Computed values

* (V_O + H) near the interface of amorphous SiO₂ with overlying monoclinic HfO₂(001), 2.0 Å into the amorphous SiO2 from interface 1: DFT-HSE06 (remark: one site in one model; a metastable level; includes a wider rearrangement of the stack; this method missed its lab check) height of the 0/-1 charge-state transition level above the valence band maximum of monoclinic HfO₂ 3.64 eV